Cu2Ga4PdY (space group R-3m) / DFT (r2SCAN) / orbital-resolved DOS at E_F for Y 4d (eV⁻¹ per Y atom): 0.66 / orbital-resolved DOS at E_F for Pd 4d (eV⁻¹ per Pd atom): 0.22 / orbital-resolved DOS at E_F for Cu 3d (eV⁻¹ per Cu atom): 0.094 / orbital-resolved DOS at E_F for Ga 4s (eV⁻¹ per Ga atom): 0.034 / orbital-resolved DOS at E_F for Ga 4p (eV⁻¹ per Ga atom): 0.33
CuPtRuTi (space group Pmmm) / DFT (r2SCAN) / orbital-resolved DOS at E_F for Ti 3d (eV⁻¹ per Ti atom): 0.45 / orbital-resolved DOS at E_F for Ru 4d (eV⁻¹ per Ru atom): 1.24 / orbital-resolved DOS at E_F for Pt 5d (eV⁻¹ per Pt atom): 0.44 / orbital-resolved DOS at E_F for Cu 3d (eV⁻¹ per Cu atom): 0.30
Mg3TiAu12 (space group P4/mmm) / DFT (r2SCAN) / orbital-resolved DOS at E_F for Ti 3d (eV⁻¹ per Ti atom): 2.24 / orbital-resolved DOS at E_F for Au 5d (eV⁻¹ per Au atom): 0.11
La8Ir4In (space group C2/m) / DFT (r2SCAN) / orbital-resolved DOS at E_F for La 5d (eV⁻¹ per La atom): 0.79 / orbital-resolved DOS at E_F for La 4f (eV⁻¹ per La atom): 0.083 / orbital-resolved DOS at E_F for Ir 5d (eV⁻¹ per Ir atom): 0.17 / orbital-resolved DOS at E_F for In 5s (eV⁻¹ per In atom): 0.028 / orbital-resolved DOS at E_F for In 5p (eV⁻¹ per In atom): 0.99